DFT results

An ordered monolayer of the sulfonic acid C12H26O3S (R-SO3H → RSO3* + H*, R = dodecyl, H* on a surface anion) on bare α-Al2O3(1-102) (4.11 molecules per nm², 1 per cell) was studied in optB88-vdW on rev-vdW-DF2 geometries (remark: this kind of calculation missed its lab check; such changes were mostly too negative), where its coating-induced work function change Δφ from the vacuum level shift under flat-band conditions equals -1.21 eV.

Within rev-vdW-DF2, an ordered monolayer of the silanetriol C7H10O3Si (O-H* + R-Si(OH)3 → O-Si(OH)2R* + H2O, R = benzyl) on 4H-SiC(0001) with one OH on every top-layer Si atom (4.88 molecules per nm², 2 per cell) (remark: this kind of calculation missed its lab check; on the hexagonally stacked one of this polytype's two terraces; such changes were mostly too negative; the silanes aren't cross-linked; the uncoated slab has two close forms, which differ in work function) is found to have a coating-induced work function change Δφ from the vacuum level shift under flat-band conditions of 0.10 eV.

An ordered monolayer of the phosphonic acid C12H24F3O3P (R-PO(OH)2 → RPO3H* + H*, R = 12,12,12-trifluorododecyl, H* on a surface anion) on clean GaN(10-10) surface (3.04 molecules per nm², 1 per cell) was studied in r2SCAN+rVV10 on rev-vdW-DF2 geometries (remark: this kind of calculation missed its lab check; such changes were mostly too negative; protons moved, so the layer isn't quite the equation's product), where its coating-induced work function change Δφ from the vacuum level shift under flat-band conditions equals 1.24 eV.

Within rev-vdW-DF2, an ordered monolayer of the thiol C12H26S (R-SH → RS* + ½ H2, R = dodecyl) on clean Ru(10-10) (3.49 molecules per nm², 2 per cell) (remark: this kind of calculation missed its lab check; such changes were mostly too negative) is found to have an overlayer-induced change in work function ΔW of -1.41 eV.

Within r2SCAN+rVV10 on rev-vdW-DF2 geometries, an ordered monolayer of the amine C4H11N (R-NH2 → RNH2*, R = butyl) on clean Nb(110) (4.34 molecules per nm², 1 per cell) (remark: this kind of calculation missed its lab check; such changes were mostly too negative) is found to have an overlayer-induced change in work function ΔW of -2.65 eV.

An ordered monolayer of the thiol C12H10S (R-SH → RS* + ½ H2, R = biphenyl-4-yl) on clean Ni(111) (3.85 molecules per nm², 2 per cell) was studied in r2SCAN+rVV10 on rev-vdW-DF2 geometries (remark: this kind of calculation missed its lab check; such changes were mostly too negative), where its overlayer-induced change in work function ΔW equals -1.38 eV.

An ordered monolayer of the alkene C8H7F9 (Si-H* + R-CH=CH2 → Si-CH2CH2R*, R = 1H,1H,2H,2H-perfluorohexyl) on Si(111) with a full monolayer of atomic H in atop positions (2.23 molecules per nm², 2 per cell) was studied in optB88-vdW on rev-vdW-DF2 geometries (remark: this kind of calculation missed its lab check; such changes were mostly too negative), where its coating-induced work function change Δφ from the vacuum level shift under flat-band conditions equals -0.16 eV.

Within optB88-vdW on rev-vdW-DF2 geometries, an ordered monolayer of the sulfonic acid C12H26O3S (R-SO3H → RSO3* + ½ H2, R = dodecyl) on bare Au(111) (3.43 molecules per nm², 1 per cell) (remark: this kind of calculation missed its lab check; such changes were mostly too negative; noisy by about 0.05 eV; without the herringbone reconstruction) is found to have an overlayer-induced change in work function ΔW of 0.71 eV.

An ordered monolayer of the phosphonic acid C11H26NO3P (R-PO(OH)2 → RPO3H* + H*, R = 11-aminoundecyl, H* on a surface anion) on bare wurtzite ZnO(10-10) (2.98 molecules per nm², 1 per cell) was studied in rev-vdW-DF2 (remark: this kind of calculation missed its lab check; such changes were mostly too negative), where its coating-induced work function change Δφ from the vacuum level shift under flat-band conditions equals -1.38 eV.

An ordered monolayer of the carboxylic acid C7H6O2 (R-COOH → RCOO* + H*, R = phenyl, H* on a surface anion) on bare rutile SnO2(110) (3.11 molecules per nm², 2 per cell) was studied in BEEF-vdW on rev-vdW-DF2 geometries (remark: this kind of calculation missed its lab check; sensitive to the slab's thickness; such changes were mostly too negative), where its coating-induced work function change Δφ from the vacuum level shift under flat-band conditions equals -2.15 eV.

Within r2SCAN+rVV10 on rev-vdW-DF2 geometries, an ordered monolayer of the thiol C10H5F17S (R-SH → RS* + H*, R = 1H,1H,2H,2H-perfluorodecyl, H* on a surface anion) on bare monoclinic ZrO2(001) (1.86 molecules per nm², 1 per cell) (remark: this kind of calculation missed its lab check; such changes were mostly too negative; the surface may rebuild to a lower form) is found to have a coating-induced work function change Δφ from the vacuum level shift under flat-band conditions of -0.13 eV.

Within r2SCAN+rVV10 on rev-vdW-DF2 geometries, an ordered monolayer of the thiol C18H38S (R-SH → RS* + H*, R = octadecyl, H* on a surface anion) on bare tetragonal SrTiO3(001), SrO-ended (4.95 molecules per nm², 3 per cell) (remark: this kind of calculation missed its lab check; such changes were mostly too negative; protons moved, so the layer isn't quite the equation's product) is found to have a coating-induced work function change Δφ from the vacuum level shift under flat-band conditions of 2.05 eV.

An ordered monolayer of the phosphonic acid C12H27O3P (R-PO(OH)2 → RPO3H* + H*, R = dodecyl, H* on a surface anion) on clean MgO(100) surface (3.25 molecules per nm², 2 per cell) was studied in optB88-vdW on rev-vdW-DF2 geometries (remark: this kind of calculation missed its lab check; such changes were mostly too negative), where its coating-induced work function change Δφ from the vacuum level shift under flat-band conditions equals 1.06 eV.

Within r2SCAN+rVV10 on rev-vdW-DF2 geometries, an ordered monolayer of the alcohol C18H38O (R-OH → RO* + ½ H2, R = octadecyl) on clean NiAl(110) surface (4.33 molecules per nm², 1 per cell) (remark: this kind of calculation missed its lab check; such changes were mostly too negative) is found to have an overlayer-induced change in work function ΔW of -2.02 eV.

An ordered monolayer of the phosphonic acid C12H11O3P (R-PO(OH)2 → RPO3H* + ½ H2, R = biphenyl-4-yl) on bare Ta(110) (5.21 molecules per nm², 2 per cell) was studied in r2SCAN+rVV10 on rev-vdW-DF2 geometries (remark: this kind of calculation missed its lab check; such changes were mostly too negative; a proton has passed between the heads, so the equation gives their average form), where its overlayer-induced change in work function ΔW equals -3.01 eV.

An ordered monolayer of the carboxylic acid C5H10O2 (R-COOH → RCOO* + H*, R = butyl, H* on a surface anion) on bare (010) facet of the β polymorph of Ga2O3 (2.91 molecules per nm², 2 per cell) was studied in BEEF-vdW on rev-vdW-DF2 geometries (remark: this kind of calculation missed its lab check; such changes were mostly too negative), where its coating-induced work function change Δφ from the vacuum level shift under flat-band conditions equals -1.64 eV.

An ordered monolayer of the carboxylic acid C19H38O2 (R-COOH → RCOO* + ½ H2, R = octadecyl) on bare tetragonal W2N(001), of the β-Mo2N type (3.64 molecules per nm², 2 per cell) was studied in BEEF-vdW on rev-vdW-DF2 geometries (remark: this kind of calculation missed its lab check; such changes were mostly too negative), where its overlayer-induced change in work function ΔW equals -1.13 eV.

Within optB88-vdW on rev-vdW-DF2 geometries, an ordered monolayer of the thiol C6H6S (R-SH → RS* + ½ H2, R = phenyl) on clean Pd(111) (5.09 molecules per nm², 2 per cell) (remark: this kind of calculation missed its lab check; r2SCAN+rVV10's magnetism here may be an artefact; such changes were mostly too negative; noisy by about 0.05 eV) is found to have an overlayer-induced change in work function ΔW of -2.20 eV.

Within r2SCAN+rVV10 on rev-vdW-DF2 geometries, an ordered monolayer of the phosphonic acid C6H7O3P (R-PO(OH)2 → RPO3* + H2, R = phenyl) on clean Pt(111) (5 molecules per nm², 2 per cell) (remark: this kind of calculation missed its lab check; such changes were mostly too negative) is found to have an overlayer-induced change in work function ΔW of -1.82 eV.

Within optB88-vdW on rev-vdW-DF2 geometries, an ordered monolayer of the phosphonic acid C12H27O3P (R-PO(OH)2 → RPO3H* + H*, R = dodecyl, H* on a surface anion) on adsorbate-free hexagonal-phase La2O3(0001) (2.99 molecules per nm², 2 per cell) (remark: this kind of calculation missed its lab check; such changes were mostly too negative; protons moved, so the layer isn't quite the equation's product; includes a rearrangement of the surface) is found to have a coating-induced work function change Δφ from the vacuum level shift under flat-band conditions of -0.59 eV.

An ordered monolayer of the carboxylic acid C12H25NO2 (R-COOH → RCOO* + ½ H2, R = 11-aminoundecyl) on clean Ir(111) (4.49 molecules per nm², 2 per cell) was studied in rev-vdW-DF2 (remark: this kind of calculation missed its lab check; such changes were mostly too negative), where its overlayer-induced change in work function ΔW equals -2.36 eV.

Within BEEF-vdW on rev-vdW-DF2 geometries, an ordered monolayer of the thiol C12H26S (R-SH → RS* + ½ H2, R = dodecyl) on clean Co(0001) (5.44 molecules per nm², 2 per cell) (remark: this kind of calculation missed its lab check; such changes were mostly too negative) is found to have an overlayer-induced change in work function ΔW of -1.56 eV.

Within BEEF-vdW on rev-vdW-DF2 geometries, an ordered monolayer of the phosphonic acid C6H6F9O3P (R-PO(OH)2 → RPO3H* + ½ H2, R = 1H,1H,2H,2H-perfluorohexyl) on clean Ag(111) (3.47 molecules per nm², 1 per cell) (remark: this kind of calculation missed its lab check; such changes were mostly too negative) is found to have an overlayer-induced change in work function ΔW of 1.41 eV.

Within optB88-vdW on rev-vdW-DF2 geometries, an ordered monolayer of the amine C6H7N (R-NH2 → RNH2*, R = phenyl) on clean AlN(10-10) surface (2.59 molecules per nm², 2 per cell) (remark: this kind of calculation missed its lab check; such changes were mostly too negative; protons moved, so the layer isn't quite the equation's product) is found to have a coating-induced work function change Δφ from the vacuum level shift under flat-band conditions of -0.84 eV.